DFT results

[r²SCAN+rVV10] Zr2CS MAX phase (P63/mmc), (11-20) surface, 6.8 Å film: density of states within about 0.2 eV of the Fermi level = 0.523 states/eV per atom
[r²SCAN+rVV10] Y2Pd2Pb (P4/mbm), (100) surface, 11.6 Å film: density of states within about 0.2 eV of the Fermi level = 0.475 states/eV per atom